Relaxed structures from a DFT study of interstitial H in amorphous In-Mg oxide (In:Mg = 5:1)

They can include metastable forms and reference structures, such as a clean host or a free molecule. Learned potentials proposed many of the starting structures, and made any amorphous part.

A periodic cell (HIn50Mg10O85, charge +1), relaxed in r2SCAN:
146
Lattice="12.3507 0 0 0 12.3507 0 0 0 12.3507" pbc="T T T"
O 5.478 9.263 0.046
O 0.855 11.784 0.13
In 11.177 0.105 0.399
In 2.228 6.394 0.36
O 9.115 0.343 0.547
In 11.738 4.212 0.534
O 3.239 4.399 0.507
O 1.881 8.674 0.59
O 3.666 11.132 0.745
O 8.732 6.987 0.756
In 6.832 7.825 0.779
O 5.262 6.462 0.902
O 5.471 2.182 0.974
In 8.537 2.34 1.052
In 5.564 4.272 1.1
O 7.796 4.382 1.135
O 10.556 2.725 1.375
O 10.827 10.367 1.392
In 8.359 10.96 1.407
O 6.398 11.945 1.356
In 10.586 8.005 1.518
In 1.991 12.285 1.822
O 10.92 5.83 1.915
In 5.179 10.359 2.147
O 7.174 9.334 2.183
O 12.109 0.587 2.356
O 0.584 3.977 2.404
O 2.425 6.42 2.433
In 8.937 5.556 2.512
O 0.121 8.013 2.523
O 2.829 1.619 2.647
In 2.685 3.754 2.561
In 2.13 8.672 2.723
Mg 0.413 6.001 2.804
Mg 4.481 6.59 2.816
In 5.835 1.241 2.852
O 7.785 1.878 2.879
O 4.635 4.643 2.899
O 4.312 8.614 3.077
O 1.886 10.711 3.132
In 11.539 2.526 3.247
O 8.914 10.998 3.435
O 7.552 6.76 3.519
In 10.841 11.671 3.47
O 9.982 8.056 3.568
O 4.83 11.914 3.654
O 9.72 4.035 3.862
In 8.232 9.057 4.058
O 5.142 2.395 4.432
In 11.845 8.337 4.508
O 10.436 1.241 4.578
In 8.474 2.363 4.731
O 2.725 3.647 4.689
In 3.233 1.551 4.79
Mg 4.67 4.348 4.828
O 0.219 6.165 4.763
O 1.804 8.513 4.866
O 11.748 10.464 4.897
O 5.091 6.492 5.131
O 6.51 9.824 5.091
In 10.915 5.081 5.18
In 4.726 8.616 5.2
In 1.735 10.639 5.235
O 12.089 3.35 5.373
O 1.662 0.395 5.481
In 7.346 6.275 5.483
O 7.301 4.072 5.562
In 5.54 11.789 5.626
O 7.13 0.917 5.681
O 3.787 10.383 5.979
Mg 1.452 4.034 6.05
O 8.531 8.147 6.16
Mg 5.87 2.427 6.323
Mg 1.42 7.149 6.28
O 4.353 1.024 6.644
In 11.098 2.044 6.614
O 11.936 8.055 6.599
O 9.732 5.618 6.724
O 9.083 2.425 6.843
O 4.895 4.139 6.787
In 11.005 10.79 6.841
O 8.94 11.042 6.868
In 7.307 9.632 7.143
O 2.1 5.504 7.161
Mg 5.106 6.227 7.255
O 5.367 8.373 7.262
O 0.912 10.676 7.28
In 8.117 0.509 7.547
O 1.743 2.634 7.547
In 8.234 4.284 7.474
In 10.165 7.557 7.505
O 11.519 0.32 7.561
In 1.572 0.411 7.571
O 7.08 6.113 7.595
O 6.159 11.377 7.704
O 2.391 8.223 7.888
In 3.856 9.756 8.014
O 6.603 1.952 8.248
In 3.498 3.807 8.196
O 10.83 9.485 8.538
O 11.103 3.164 8.567
In 4.954 0.561 8.686
In 0.61 9.102 8.657
O 3.153 11.819 8.81
O 4.364 5.798 9.005
In 2.3 6.44 9.118
Mg 7.637 7.224 9.129
O 7.75 9.207 9.186
O 0.312 7.1 9.324
O 9.169 0.667 9.392
In 0.602 3.021 9.377
O 0.788 0.867 9.518
O 8.122 4.207 9.543
O 9.589 7.153 9.5
Mg 11.164 0.216 9.57
O 4.335 2.485 9.743
O 2.184 4.345 9.812
O 4.519 9.604 9.939
In 9.658 2.788 10.076
In 6.42 2.932 10.09
In 9.692 9.515 10.344
O 1.547 9.925 10.473
In 6.396 10.083 10.589
O 6.089 12.287 10.58
In 11.263 6.496 10.692
In 1.989 12.014 10.66
In 5.036 6.263 10.924
O 6.976 7.023 10.943
O 11.097 11.063 10.888
Mg 8.171 0.206 11.072
O 11.058 1.544 11.144
O 3.183 7.172 11.052
O 10.212 4.686 11.298
H 11.927 2.076 11.375
O 7.965 2.219 11.359
In 2.808 3.03 11.4
O 6.009 4.484 11.384
O 0.644 2.978 11.565
In 8.199 5.354 11.58
O 8.219 10.47 11.585
O 10.968 8.331 11.748
In 3.421 9.309 11.681
O 3.069 1.037 11.797
O 0.358 5.892 12.108
In 0.125 9.792 12.152
In 4.975 0.382 12.33

A periodic cell (HIn50Mg10O85, charge +1), relaxed in HSE06:
146
Lattice="12.3507 0 0 0 12.3507 0 0 0 12.3507" pbc="T T T"
O 5.483 9.253 0.02
O 0.866 11.776 0.13
In 2.214 6.391 0.345
In 11.167 0.042 0.386
In 11.739 4.227 0.523
O 3.214 4.384 0.512
O 9.117 0.34 0.56
O 1.894 8.681 0.579
O 8.715 6.992 0.76
In 6.825 7.823 0.765
O 3.677 11.135 0.752
O 5.279 6.448 0.904
O 5.439 2.174 1.01
In 8.547 2.339 1.061
In 5.555 4.262 1.11
O 7.787 4.38 1.143
O 10.532 2.796 1.39
O 10.857 10.344 1.352
In 8.327 10.964 1.394
O 6.388 11.944 1.356
In 10.587 8.019 1.511
In 1.975 12.264 1.828
O 10.912 5.853 1.898
In 5.17 10.361 2.15
O 7.153 9.33 2.173
O 12.055 0.585 2.34
O 0.574 3.981 2.404
O 2.411 6.447 2.406
In 8.947 5.551 2.504
O 0.118 8.026 2.514
In 2.666 3.726 2.56
O 2.777 1.599 2.664
In 2.118 8.675 2.719
Mg 0.398 6.017 2.796
Mg 4.441 6.593 2.777
In 5.857 1.234 2.865
O 7.791 1.897 2.886
O 4.598 4.65 2.893
O 4.305 8.616 3.088
O 1.901 10.709 3.143
In 11.52 2.538 3.233
O 8.921 10.982 3.395
O 9.995 8.112 3.549
In 10.817 11.695 3.489
O 7.614 6.759 3.557
O 4.873 11.907 3.663
O 9.725 4.059 3.879
In 8.23 9.046 4.04
O 5.138 2.398 4.421
In 11.842 8.36 4.498
O 10.432 1.268 4.572
In 8.475 2.381 4.738
O 2.712 3.627 4.685
O 0.189 6.185 4.746
In 3.242 1.547 4.793
Mg 4.644 4.346 4.823
O 1.761 8.523 4.856
O 11.726 10.486 4.902
O 5.118 6.497 5.148
O 6.539 9.82 5.1
In 10.927 5.077 5.199
In 4.773 8.613 5.199
In 1.747 10.628 5.244
O 12.087 3.351 5.399
O 1.705 0.372 5.503
In 7.345 6.266 5.496
O 7.319 4.074 5.588
In 5.555 11.788 5.635
O 7.141 0.925 5.678
O 3.801 10.353 5.977
Mg 1.462 4.008 6.067
O 8.534 8.148 6.177
Mg 5.874 2.43 6.317
Mg 1.393 7.15 6.269
O 4.38 1.015 6.628
In 11.09 2.048 6.624
O 11.919 8.059 6.588
O 9.763 5.61 6.748
O 9.087 2.428 6.847
O 4.876 4.135 6.779
In 11.011 10.793 6.851
O 8.95 11.058 6.898
O 2.069 5.507 7.154
In 7.328 9.64 7.15
Mg 5.121 6.22 7.259
O 5.383 8.377 7.265
O 0.907 10.669 7.278
In 8.116 0.521 7.549
In 8.262 4.292 7.484
In 10.162 7.563 7.495
O 11.526 0.326 7.552
In 1.565 0.398 7.577
O 1.762 2.621 7.563
O 7.093 6.106 7.602
O 6.171 11.38 7.698
O 2.39 8.225 7.893
In 3.866 9.736 8.007
In 3.508 3.798 8.205
O 6.597 1.936 8.256
O 10.842 9.49 8.539
O 11.111 3.136 8.592
In 4.952 0.56 8.677
In 0.614 9.102 8.657
O 3.151 11.832 8.798
O 4.355 5.797 8.996
In 2.296 6.431 9.099
Mg 7.648 7.229 9.13
O 7.745 9.212 9.198
O 0.329 7.11 9.341
O 9.167 0.686 9.397
In 0.612 3.006 9.377
O 0.783 0.858 9.519
O 8.125 4.179 9.543
O 9.601 7.167 9.482
Mg 11.161 0.229 9.569
O 4.351 2.492 9.736
O 2.189 4.333 9.803
O 4.511 9.65 9.938
In 9.664 2.784 10.092
In 6.43 2.917 10.092
In 9.699 9.525 10.339
O 1.546 9.933 10.471
In 6.394 10.103 10.584
O 6.083 12.293 10.592
In 11.259 6.509 10.683
In 1.988 12.013 10.654
In 5.04 6.229 10.913
O 6.975 6.98 10.932
O 11.097 11.066 10.877
Mg 8.175 0.214 11.077
O 3.202 7.153 11.056
O 11.053 1.537 11.174
O 10.202 4.708 11.292
H 11.912 2.064 11.386
O 7.967 2.221 11.376
In 2.798 3.029 11.399
O 5.994 4.456 11.393
O 0.64 2.989 11.552
In 8.194 5.343 11.598
O 8.22 10.479 11.577
O 10.968 8.334 11.735
In 3.43 9.298 11.67
O 3.082 1.037 11.758
O 0.352 5.895 12.095
In 0.135 9.781 12.144
In 4.969 0.387 12.339

A periodic cell (In50Mg10O85), relaxed in r2SCAN:
145
Lattice="12.3507 0 0 0 12.3507 0 0 0 12.3507" pbc="T T T"
O 5.528 9.255 0.073
O 0.833 11.922 0.148
In 11.575 1.013 0.349
In 2.244 6.431 0.397
O 9.435 0.387 0.501
O 3.31 4.435 0.521
In 11.799 4.274 0.558
O 1.884 8.687 0.637
O 8.771 6.954 0.744
In 6.884 7.811 0.82
O 3.737 11.134 0.786
O 5.314 6.452 0.912
O 5.514 2.182 0.994
In 8.569 2.288 1.021
In 5.63 4.271 1.131
O 7.871 4.341 1.128
In 8.609 10.979 1.331
O 6.559 11.966 1.32
O 10.631 2.734 1.375
In 10.636 7.987 1.509
O 10.81 10.185 1.451
In 2.093 12.272 1.837
O 10.983 5.845 1.92
O 7.331 9.371 2.137
In 5.334 10.357 2.128
O 12.245 0.705 2.419
O 0.622 4.022 2.459
In 8.964 5.573 2.518
O 2.474 6.415 2.462
In 2.726 3.769 2.564
O 0.169 8.011 2.625
O 2.888 1.631 2.662
In 2.195 8.674 2.745
In 5.885 1.25 2.871
O 7.83 1.915 2.874
O 4.679 4.634 2.921
Mg 0.48 6.013 2.876
Mg 4.577 6.591 2.85
O 4.397 8.626 3.03
O 1.868 10.705 3.155
In 11.604 2.597 3.343
O 7.431 6.67 3.418
O 9.008 11.066 3.419
In 10.947 11.722 3.395
O 9.904 7.959 3.564
O 4.91 11.894 3.609
O 9.78 4.069 3.869
In 8.262 9.171 4.066
O 5.143 2.393 4.444
In 11.738 8.331 4.501
O 10.475 1.271 4.587
In 8.518 2.378 4.734
O 2.719 3.668 4.703
In 3.226 1.583 4.82
O 0.251 6.189 4.807
Mg 4.665 4.35 4.857
O 2.179 8.48 4.939
O 11.786 10.459 4.854
O 5.046 6.485 5.135
O 6.467 9.794 5.071
In 10.939 5.117 5.23
In 4.554 8.619 5.204
In 1.763 10.627 5.262
O 12.111 3.387 5.399
In 7.256 6.329 5.425
O 1.676 0.385 5.475
O 7.287 4.103 5.529
O 7.141 0.936 5.644
In 5.538 11.786 5.614
O 3.805 10.467 6.041
Mg 1.471 4.027 6.116
O 8.507 8.129 6.107
Mg 5.865 2.429 6.335
Mg 1.453 7.182 6.307
O 11.957 8.075 6.536
O 4.371 1.022 6.648
In 11.134 2.115 6.695
O 9.093 2.465 6.846
O 4.845 4.114 6.828
O 9.756 5.631 6.77
In 11.015 10.816 6.796
O 8.937 10.997 6.768
In 7.266 9.599 7.114
O 2.123 5.522 7.196
Mg 5.036 6.186 7.284
O 5.302 8.364 7.252
O 0.913 10.677 7.287
In 8.195 4.326 7.433
O 11.529 0.334 7.545
In 8.107 0.468 7.49
In 10.177 7.576 7.479
In 1.599 0.433 7.575
O 1.73 2.596 7.555
O 7.035 6.138 7.567
O 6.218 11.4 7.676
O 2.361 8.235 7.976
In 3.837 9.747 8.058
O 6.612 1.959 8.235
In 3.417 3.746 8.248
O 10.809 9.448 8.43
O 11.166 3.284 8.537
In 4.987 0.549 8.688
In 0.598 9.162 8.743
O 3.187 11.807 8.81
O 4.306 5.729 9.063
Mg 7.62 7.21 9.123
In 2.24 6.39 9.173
O 7.716 9.194 9.159
O 9.145 0.623 9.296
O 0.27 7.118 9.283
Mg 11.148 0.17 9.539
O 0.828 0.773 9.532
O 8.101 4.235 9.516
O 9.575 7.188 9.489
O 4.35 2.477 9.77
In 0.415 2.834 9.762
In 9.608 2.795 9.931
O 2.049 4.224 9.884
O 4.529 9.622 9.986
In 6.424 2.918 10.09
In 9.695 9.453 10.274
O 1.556 9.944 10.559
In 6.425 10.09 10.613
O 6.129 12.276 10.558
In 11.261 6.504 10.68
O 11.131 10.947 10.681
In 2.066 11.996 10.687
O 11.072 1.693 10.821
O 6.982 7.009 10.944
In 5.041 6.237 10.96
Mg 8.331 0.186 11.055
O 3.193 7.173 11.071
O 7.982 2.177 11.332
O 10.245 4.712 11.299
O 6.05 4.467 11.404
In 2.866 3.012 11.472
O 8.285 10.491 11.544
In 8.228 5.348 11.583
O 10.994 8.321 11.736
In 3.428 9.303 11.731
O 3.17 1.004 11.803
O 0.768 2.793 11.967
O 0.433 5.864 12.02
In 12.319 9.992 12.175
In 5.08 0.371 12.338

A periodic cell (HIn50Mg10O85, charge -1), relaxed in r2SCAN:
146
Lattice="12.3507 0 0 0 12.3507 0 0 0 12.3507" pbc="T T T"
In 4.956 0.33 0.016
O 5.535 9.341 0.012
O 0.75 11.941 0.166
In 11.685 1.16 0.405
In 2.276 6.345 0.407
In 11.745 4.319 0.515
O 3.317 4.375 0.479
In 6.879 7.864 0.598
O 8.732 6.937 0.672
O 9.547 0.322 0.817
O 2.243 8.411 0.813
O 3.692 11.119 0.845
O 5.396 6.42 0.878
O 5.459 2.144 0.953
In 8.556 2.22 1.042
In 5.596 4.228 1.098
O 7.856 4.29 1.064
In 8.423 10.968 1.342
O 10.592 2.78 1.372
O 6.452 11.94 1.369
In 10.586 7.959 1.458
O 10.71 10.127 1.472
O 10.901 5.838 1.87
In 2.065 12.226 1.875
O 7.25 9.29 2.128
In 5.244 10.302 2.162
O 0.529 3.966 2.427
O 12.25 0.706 2.468
In 8.883 5.56 2.459
O 2.273 6.138 2.488
O 2.833 1.672 2.609
In 2.678 3.917 2.59
O 0.126 7.984 2.597
In 2.246 8.438 2.84
In 5.796 1.233 2.85
O 7.72 1.958 2.87
O 4.724 4.664 2.912
Mg 0.34 5.961 2.863
Mg 5.223 6.581 2.973
O 4.477 8.509 3.084
O 1.902 10.564 3.104
In 11.553 2.598 3.345
In 10.813 11.736 3.272
O 7.281 6.515 3.412
O 8.88 11.069 3.414
O 9.766 7.885 3.506
O 4.81 11.887 3.618
O 9.694 4.092 3.86
In 8.201 9.189 4.06
O 5.09 2.386 4.429
In 11.604 8.332 4.421
O 10.381 1.285 4.543
In 8.434 2.383 4.723
O 2.684 3.694 4.708
O 11.637 10.448 4.718
In 3.164 1.604 4.756
Mg 4.649 4.35 4.841
O 0.121 6.189 4.797
O 2.237 8.384 4.972
O 6.42 9.796 5.075
O 5.129 6.454 5.174
In 4.527 8.566 5.236
In 1.756 10.609 5.159
In 10.848 5.085 5.261
O 1.643 0.393 5.408
O 12.054 3.378 5.417
In 7.34 6.274 5.476
O 7.071 0.914 5.638
O 7.222 4.062 5.559
In 5.471 11.774 5.605
O 3.777 10.441 6.024
Mg 1.427 4.031 6.121
O 8.447 8.11 6.089
Mg 5.797 2.405 6.322
Mg 1.331 7.204 6.317
O 11.832 8.122 6.458
O 4.296 1.016 6.619
In 11.048 2.051 6.64
O 9.594 5.618 6.744
In 10.984 10.737 6.717
O 8.889 10.983 6.726
O 9.036 2.447 6.822
O 4.795 4.096 6.8
O 0.866 10.599 7.041
In 7.227 9.61 7.099
O 2.005 5.548 7.2
Mg 5.038 6.16 7.252
O 5.277 8.341 7.273
O 11.561 0.284 7.448
In 1.497 0.372 7.51
In 8.03 0.445 7.487
In 8.065 4.228 7.504
In 10.13 7.547 7.484
O 1.697 2.61 7.574
O 7 6.084 7.609
O 6.144 11.389 7.694
O 2.278 8.281 8.012
In 3.801 9.736 8.042
O 6.548 1.952 8.223
In 3.42 3.763 8.262
O 10.673 9.424 8.407
O 11.129 3.219 8.511
In 4.822 0.56 8.639
O 3.038 11.755 8.747
In 0.549 9.259 8.777
O 4.261 5.718 8.99
Mg 7.523 7.234 9.095
O 9.194 0.619 9.178
In 2.189 6.428 9.162
O 0.18 7.156 9.199
O 7.613 9.213 9.165
H 0.237 10.943 9.323
Mg 11.229 0.106 9.439
O 0.81 0.862 9.524
O 9.481 7.161 9.485
In 0.488 2.912 9.574
O 8.061 4.081 9.572
O 4.279 2.457 9.768
In 9.627 2.726 9.93
O 2.058 4.273 9.896
O 4.472 9.685 9.974
In 6.428 2.614 10.219
In 9.546 9.403 10.225
O 5.828 0.048 10.494
In 6.353 10.304 10.542
In 11.232 6.529 10.65
In 1.951 11.916 10.648
O 10.701 11.082 10.797
O 10.853 1.427 10.915
In 4.995 6.086 10.91
O 6.921 6.909 10.885
O 1.545 9.849 10.892
O 3.188 7.091 11.017
Mg 9.149 0.085 11.155
O 10.239 4.705 11.241
O 8.068 1.958 11.37
O 6.019 4.326 11.36
In 2.801 2.947 11.46
In 8.187 5.27 11.514
O 8.187 10.53 11.555
O 10.926 8.363 11.673
O 3.035 0.94 11.794
O 0.64 2.82 11.841
In 3.447 9.237 11.756
O 0.405 5.906 11.993
In 12.058 10.147 12.133

A periodic cell (HIn50Mg10O85, charge -1), relaxed in HSE06:
146
Lattice="12.3507 0 0 0 12.3507 0 0 0 12.3507" pbc="T T T"
In 4.954 0.345 0.027
O 5.54 9.338 0.009
O 0.735 11.979 0.184
In 11.669 1.176 0.403
In 2.284 6.323 0.41
In 11.732 4.329 0.51
O 3.299 4.35 0.495
In 6.869 7.863 0.608
O 8.717 6.951 0.68
O 9.519 0.33 0.792
O 5.413 6.409 0.883
O 2.368 8.355 0.852
O 3.701 11.146 0.87
O 5.454 2.141 0.989
In 8.547 2.223 1.031
In 5.576 4.224 1.101
O 7.849 4.292 1.06
In 8.402 10.982 1.32
O 10.579 2.79 1.355
O 6.445 11.942 1.368
In 10.581 7.984 1.46
O 10.722 10.142 1.451
O 10.882 5.862 1.858
In 2.051 12.214 1.886
O 7.24 9.301 2.122
In 5.239 10.309 2.165
O 0.498 3.96 2.429
In 8.88 5.558 2.447
O 12.198 0.711 2.471
O 2.243 6.112 2.486
O 2.782 1.662 2.629
In 2.649 3.918 2.606
O 0.127 8.003 2.6
Mg 0.315 5.971 2.843
In 5.831 1.226 2.867
O 7.74 1.968 2.87
O 4.703 4.671 2.911
In 2.248 8.425 2.855
Mg 5.236 6.577 2.976
O 4.493 8.515 3.105
O 1.9 10.559 3.121
In 11.526 2.601 3.34
In 10.804 11.721 3.256
O 7.296 6.502 3.417
O 8.876 11.079 3.379
O 9.77 7.938 3.5
O 4.851 11.888 3.633
O 9.703 4.109 3.861
In 8.198 9.216 4.045
O 5.095 2.387 4.424
In 11.603 8.336 4.426
O 10.37 1.31 4.556
In 8.434 2.397 4.729
O 2.678 3.675 4.715
O 11.581 10.441 4.719
In 3.181 1.599 4.753
Mg 4.636 4.342 4.838
O 0.095 6.207 4.768
O 2.255 8.38 4.973
O 6.44 9.799 5.087
O 5.141 6.454 5.179
In 4.548 8.567 5.24
In 1.796 10.603 5.17
In 10.864 5.077 5.261
O 1.695 0.375 5.432
O 12.054 3.375 5.436
In 7.329 6.282 5.471
O 7.079 0.929 5.639
O 7.249 4.081 5.573
In 5.481 11.777 5.62
O 3.795 10.427 6.038
Mg 1.436 3.989 6.145
O 8.444 8.107 6.086
Mg 5.8 2.406 6.327
Mg 1.335 7.174 6.283
O 11.849 8.091 6.464
O 4.318 1.01 6.621
In 11.034 2.054 6.641
In 10.958 10.773 6.699
O 8.874 11.006 6.726
O 9.035 2.462 6.829
O 4.787 4.093 6.798
O 9.641 5.617 6.756
O 0.844 10.603 7.009
In 7.235 9.615 7.1
O 1.979 5.534 7.198
Mg 5.056 6.15 7.253
O 5.283 8.341 7.265
O 11.561 0.292 7.442
In 1.499 0.349 7.517
In 8.016 0.454 7.489
In 8.11 4.26 7.498
In 10.117 7.558 7.459
O 1.718 2.584 7.597
O 7.019 6.091 7.608
O 6.155 11.393 7.688
O 2.281 8.275 8.004
In 3.806 9.715 8.05
O 6.537 1.932 8.237
In 3.433 3.751 8.271
O 10.646 9.437 8.357
O 11.139 3.186 8.528
In 4.826 0.552 8.646
In 0.517 9.221 8.687
O 3.044 11.748 8.75
O 4.258 5.713 8.979
In 2.192 6.421 9.147
Mg 7.541 7.239 9.098
O 9.187 0.634 9.168
O 0.2 7.157 9.228
O 7.609 9.217 9.162
Mg 11.218 0.117 9.431
H 0.256 10.841 9.357
O 0.799 0.823 9.524
O 9.502 7.194 9.469
In 0.5 2.88 9.566
O 8.073 4.081 9.562
O 4.294 2.46 9.766
In 9.618 2.714 9.921
O 2.06 4.247 9.886
O 4.48 9.646 9.971
In 6.43 2.647 10.198
In 9.548 9.408 10.2
O 5.792 0.008 10.507
In 6.349 10.294 10.549
In 11.239 6.555 10.666
In 1.963 11.918 10.663
O 10.692 11.084 10.761
O 10.837 1.427 10.917
In 5.003 6.086 10.891
O 6.925 6.893 10.879
O 3.189 7.055 11.012
O 1.575 9.894 10.996
Mg 9.144 0.088 11.142
O 10.23 4.749 11.245
O 8.047 1.975 11.362
O 6.005 4.33 11.363
In 2.785 2.95 11.462
In 8.185 5.275 11.528
O 8.189 10.528 11.541
O 10.92 8.383 11.674
O 3.047 0.954 11.77
O 0.624 2.829 11.822
In 3.459 9.225 11.756
O 0.403 5.911 12.014
In 12.042 10.186 12.106

A periodic cell (HIn50Mg10O85, charge +1), relaxed in r2SCAN:
146
Lattice="12.3507 0 0 0 12.3507 0 0 0 12.3507" pbc="T T T"
O 5.476 9.276 0.044
O 0.83 11.891 0.143
In 11.332 0.662 0.333
In 2.193 6.391 0.384
O 9.249 0.317 0.477
O 3.323 4.407 0.466
In 11.557 4.246 0.635
O 1.847 8.632 0.648
O 8.741 6.949 0.722
In 6.888 7.867 0.673
O 3.668 11.117 0.765
O 5.392 6.437 0.892
O 5.521 2.148 0.95
In 8.471 2.259 1.015
In 5.572 4.25 1.107
O 7.829 4.32 1.103
O 10.57 2.569 1.334
In 8.48 10.932 1.349
O 6.466 11.912 1.352
In 10.561 7.997 1.509
O 10.764 10.194 1.458
O 10.877 5.836 1.922
In 2.03 12.234 1.877
In 5.232 10.314 2.146
O 7.251 9.315 2.151
O 12.167 0.581 2.381
O 0.503 3.95 2.426
O 2.262 6.248 2.424
In 8.855 5.575 2.511
O 2.79 1.662 2.617
In 2.658 3.876 2.554
O 0.087 7.992 2.635
In 2.179 8.518 2.769
In 5.829 1.221 2.855
O 7.784 1.848 2.868
O 4.664 4.677 2.906
Mg 0.341 5.963 2.86
Mg 5.152 6.595 2.972
O 4.396 8.535 3.034
O 1.877 10.597 3.131
In 11.575 2.481 3.3
O 7.255 6.567 3.415
O 8.93 11.045 3.42
In 10.884 11.635 3.412
O 9.785 7.901 3.55
O 4.81 11.89 3.612
O 9.713 4.025 3.805
In 8.199 9.184 4.083
O 5.107 2.389 4.413
In 11.63 8.267 4.507
O 10.443 1.203 4.572
In 8.486 2.335 4.713
O 2.68 3.66 4.683
In 3.19 1.565 4.751
Mg 4.617 4.348 4.832
O 0.144 6.162 4.803
O 2.187 8.408 4.941
O 11.741 10.39 4.857
O 6.419 9.786 5.074
In 10.865 5.022 5.2
O 5.104 6.474 5.163
In 4.511 8.579 5.218
In 1.738 10.571 5.225
O 1.657 0.346 5.435
O 12.069 3.323 5.367
O 7.307 4.068 5.536
In 7.319 6.29 5.472
O 7.107 0.897 5.632
In 5.492 11.77 5.606
O 3.771 10.439 6.032
Mg 1.412 3.995 6.08
O 8.494 8.116 6.107
Mg 5.852 2.411 6.296
Mg 1.409 7.135 6.282
O 4.325 1.023 6.632
O 11.921 8.076 6.551
In 11.113 2.032 6.658
O 9.693 5.625 6.72
O 9.087 2.408 6.815
O 4.868 4.113 6.785
In 11.01 10.767 6.813
O 8.93 10.966 6.771
In 7.24 9.586 7.111
O 2.086 5.477 7.159
Mg 5.079 6.191 7.275
O 5.303 8.353 7.259
O 0.916 10.63 7.261
In 8.2 4.259 7.448
In 1.62 0.37 7.536
In 8.11 0.446 7.482
In 10.164 7.548 7.501
O 11.528 0.283 7.552
O 1.689 2.569 7.552
O 7.055 6.095 7.593
O 6.196 11.382 7.675
O 2.352 8.194 7.941
In 3.815 9.723 8.042
O 6.622 1.933 8.198
In 3.426 3.753 8.15
O 11.145 3.226 8.513
O 10.826 9.452 8.505
In 4.975 0.533 8.656
In 0.603 9.108 8.72
O 3.186 11.773 8.803
O 4.317 5.743 9.027
In 2.255 6.37 9.132
Mg 7.623 7.204 9.109
O 7.722 9.185 9.147
O 9.159 0.603 9.312
O 0.274 7.069 9.29
O 0.842 0.732 9.495
O 8.141 4.188 9.523
O 9.574 7.158 9.494
Mg 11.161 0.163 9.557
In 0.511 2.806 9.557
O 4.389 2.469 9.677
O 2.132 4.219 9.803
In 9.669 2.756 9.999
In 6.462 2.893 10.045
O 4.482 9.566 9.971
In 9.694 9.471 10.319
O 1.518 9.906 10.551
In 6.376 10.069 10.551
O 6.114 12.253 10.551
In 11.249 6.474 10.681
In 2.05 11.959 10.681
O 11.068 11.027 10.846
O 11.186 1.69 10.888
In 5.016 6.216 10.945
O 6.96 6.987 10.907
Mg 8.242 0.144 11.02
O 3.158 7.133 11.072
O 7.982 2.153 11.313
In 3.09 3.006 11.345
O 10.194 4.69 11.315
O 5.998 4.422 11.362
H 1.009 4.12 11.628
In 8.174 5.317 11.562
O 8.213 10.407 11.562
O 3.164 1.005 11.728
O 11 8.298 11.74
In 3.389 9.263 11.728
O 0.873 3.151 11.758
O 0.388 5.717 12.011
In 0.001 9.926 12.208
In 5.035 0.315 12.333
